a-InGaZnO4 model prepared by cooling at 3 K/ps, Zn atom (bonded to 3 O; to 4 O without the defect; 1.64 Å from the defect) at an O vacancy (charge 0; the missing O was bonded to 2 In and 1 Zn; nearest metals Zn at 1.6 Å, In at 1.9 Å, In at 1.9 Å, Ga at 3.3 Å and Zn at 3.6 Å); HSE06 on r²SCAN geometries (remark: such values missed their lab check; a learned potential made the glass); ⁶⁷Zn quadrupole coupling constant (C_Q) 18.0 MHz